DFT results

| crystal | space group | case | functional | result |
|---|---|---|---|---|
| tetragonal AlAg2BO4 | #82 | (100)-oriented surface, thickness t = 7.2 Å | HSE12s | calculated Eg 2.55 eV |
| VPd3 | Pm-3m | - | vdW-DF2 | density of electronic states g(E) within roughly 0.4 eV on either side of the Fermi level 1.056 states/eV per atom; spin polarisation of the electronic states near the Fermi level 72.43 %; largest local magnetic moment (spin contribution) 1.344 Bohr magnetons |